Simulation summary

compound  space group  functional  result
Bi$_{2}$CdFeO$_{6}$  R3, no. 146  r2SCAN meta-GGA  magnetic moment 0.0 Bohr magnetons per atom
Rb$_{3}$EuO$_{3}$  C2/m, no. 12  r2SCAN meta-GGA  V/N 24 Å³/atom